compound, symmetry, functional, maximum ρλ over the transport axes [×10⁻¹⁶ Ω m²]
intermetallic CaRh₂Sn₄, No. 62, DFT-r2SCAN, 65.3